{"compound": "gas-phase formation of In(OOH)Cl2 and HCl from InCl3 and H2O2 by protonolysis", "method": "ωB97X-D3(BJ)", "distance between the In and Cl atoms of the reacting bond in the first reactant [Å]": 2.28, "Mayer's bond order for the reacting indium-chlorine bond in the first-listed reactant": 1.06, "Hirshfeld charge of In in the first reactant [e]": 0.67, "length of the reacting H–O bond in the second reactant [Å]": 0.97, "Mayer bond order of the reacting H-O bond in the second reactant": 0.98}